First-principles data

According to r2SCAN+rVV10, the reaction Ga(CH3)3(g) → Ga(CH3)2* + CH3* (dissociative adsorption; Ga(CH3)2 goes to the N atom and CH3 to the Ga atom) at two top atoms that surface each other across a trough (bare Ga and bare N) on clean GaN(10-10) (1.32 nm² cell) has a transition-state interatomic distance of the Ga–N bond made in the reaction of 2.08 Å, a transition-state interatomic distance of the C–Ga bond made in the reaction of 2.74 Å, a transition-state interatomic distance of the Ga–C bond broken in the reaction of 2.06 Å and a lower bound on ν_imag at the transition state of 52 1/cm.